Computed values

CoAg2Ni6Cu6 (Fmm2) was studied in r²SCAN, where its magnetic moment equals 0.37 μB per atom.